Simulation summary

r²SCAN+rVV10 gives the reaction SbCl3(g) → SbCl2* + Cl* (dissociative adsorption) at two neighbouring rebonded atoms at a step's foot (bare Si and bare Si) on H-covered Si(001)-(2×1) with rebonded SB step edges, apart from the reacting sites (4.73 nm² supercell) a bond distance of the new Sb-Si bond in the product state of 2.64 angstrom and a bond distance of the new Cl-Si bond in the product state of 2.10 angstrom.